DFT results

| crystal | symmetry | functional | plasma frequency [eV] | rms Fermi velocity [×10⁵ m/s] | resistivity times mean free path [×10⁻¹⁶ Ω m²] | lowest plasma frequency [eV] | highest plasma frequency [eV] | resistivity times mean free path along best axis [×10⁻¹⁶ Ω m²] |
|---|---|---|---|---|---|---|---|---|
| GaCoLaN | P4/nmm, tetragonal | r²SCAN | 2.91 | 3.75 | 23.2 | 1.94 | 3.29 | 18.7 |
| FeSc2 | C2/m, monoclinic | r²SCAN | 1.71 | 1.72 | 32.4 | 1.44 | 2.09 | 24.5 |
| Ag2Te2Se | P-1 | r2SCAN+rVV10 | 1.47 | 3.60 | 97.4 | 0.76 | 1.90 | 68.5 |
| PtNiSc2 | Amm2, orthorhombic | r²SCAN | 4.57 | 4.36 | 10.8 | 3.30 | 5.44 | 8.29 |